First-principles data

gaseous ZrF4(OH2), name: aquatetrafluorozirconium by ωB97X-D3(BJ) → largest angle subtended at Zr by F and O 172 deg